Simulation summary

3C-SiC in F$\bar{4}$3m, (111)-plane biaxial strain: +2%, cell clamped out of plane / DFT (PBE) / ε$_{s}$: 10.6; vs measured: unstrained SiC (3C, F-43m): static permittivity 9.7 (298 K)
wurtzite GaP / DFT (PBE) (remark: doubtful) / ε$_{s}$: 12.6; vs measured: GaP (zincblende, F-43m): static permittivity 11.1 (300 K)
TiO$_{2}$ in Fd$\bar{3}$m / DFT (PBEsol) / ε$_{s}$: 7.1; vs measured: TiO2 (rutile, P42/mnm): static permittivity 90 (microwave substrate)
Ta2Se5 in Pmmn / DFT (PBEsol) (remark: doubtful) / ε$_{s}$: 17.4
zircon-type YAsO4 in I41/amd / DFT (PBE) / ε$_{s}$: 10.4
w-BN in P6$_{3}$mc, (0001)-plane biaxial strain: +1.5% / DFT (PBE) / ε$_{s}$: 7.0; vs measured: unstrained BN (phase not stated): static permittivity 4 (ceramic, at 1 MHz)
Hg2ZnS3 in C2 / DFT (PBE) / ε$_{s}$: 10.8
Na$_{4}$B$_{2}$O$_{5}$ in C2/c, (100)-plane biaxial strain: +2% / DFT (PBE) / ε$_{s}$: 7.9